Crystal, Space group, Method, Volume [Å³ per atom]
Pd4SrBaP4, C2/m, PET-OMAD-S (machine-learned potential), 17.8